## CsLaCdTe3 (Cmcm)
r²SCAN+rVV10 results
mean Bader effective charge QB of Cs: 0.79 e
mean Bader effective charge QB of La: 1.75 e
mean Bader effective charge QB of Cd: 0.48 e
mean Bader effective charge QB of Te: -1.00 e